First-principles data

With DD-PBE0 on HSE06 geometries, we obtain for Ti substituting for Hf next to a H interstitial defect in o-HfO₂ in Pca2₁ (charge 0, spin 1/2, about C1 symmetry, nucleus: Hf with 7 O at 2.04 to 2.23 Å, 3.32 Å from the atom with the most spin) (remark: hardly checked against measurements for such a metal; the electron may be partly the host's own; the isotropic part lacks core polarization) a ¹⁷⁷Hf isotropic hyperfine parameter a_iso of 7.07 MHz and a ¹⁷⁷Hf anisotropic hyperfine parameter b (A∥ = a + 2b) of -0.16 MHz.